First-principles data

Within ωB97M-V//ωB97X-D3(BJ), the gas-phase dissociative ionization e⁻ + TiCl3(NMe2) → TiCl2(NMe2) + Cl⁺ + 2 e⁻ (remark: not checked against measurements) is found to have a thermochemical threshold at 0 K of 16.92 eV.